Computed values

1. 4H-SiC, Co_Si defect, 4H polytype, charge -1, spin 2, on the hexagonal site of Si, about Cs symmetry, nucleus: C with 4 Si at 1.87 to 1.89 Å, 4.75 Å from the atom with the most spin, mean of 4 alike: DD-PBE0 on HSE06 geometries (remark: the ground state is unsure) isotropic ¹³C hyperfine coupling a 1.93 MHz, axial ¹³C hyperfine coupling b (A∥ = a + 2b) 0.69 MHz, net spin on the atom (in its Voronoi cell) 0.019 electrons